| Crystal | Symmetry | System | Theory | Remark | Average DOS within approximately ±0.2 eV of the Fermi level [states/eV per atom] |
|---|---|---|---|---|---|
| HfTi2Te6 | P-31m | - | rev-vdW-DF2 | - | 0.463 |
| YCuSi | P6_3/mmc | - | LDA | - | 0.488 |
| Ti4CoBi2(101) surface | I4/mcm | 8.7-Å-thick slab | GGA-PBEsol | - | 1.207 |
| LiSnS2(11-20) surface | R-3m | 9.4-Å-thick slab | r²SCAN | - | 0.170 |
| BaPdAg2In4 | R-3m | - | optPBE-vdW | doubtful | 0.409 |
| Hf2Ni(100) surface | I4/mcm | 9.5-Å-thick slab | TM | - | 1.503 |
| Hf4Mn | I4/m | (110) surface, 10.9 Å film | LDA | - | 1.202 |
| Pd4As | P-42_1c | - | WC | - | 0.590 |